Simulation summary

tetragonal CsTaWO₆ (P4₁22), elements: metals
functional: r2SCAN
lowest E_f (antisite pair): -0.03 eV